DFT results

According to HSE06, Y2RhGe (Amm2) has a vt (polycrystal) of 2.127 km/s and a θD^el of 253.5 K.

According to SCAN, Zr3Rh2AuAl3 (P-62m) has an average volume per atom of 17.4 A^3/atom.

At the LDA level, In2Ga2Al3As7 (R3m) (remark: doubtful: the gap is so narrow that the bands may be inverted) shows an electron band mass of 0.04 m₀.

According to PBEsol, Ba2LuAgO4 (P4/mmm) has a harmonic mean of the directional hole effective masses of 0.812 m₀, a Voigt–Reuss–Hill shear modulus of 23.85 GPa, a Hill-averaged Young's modulus of 65.45 GPa, a c11 of 180.4 GPa and a c12 of 33.46 GPa.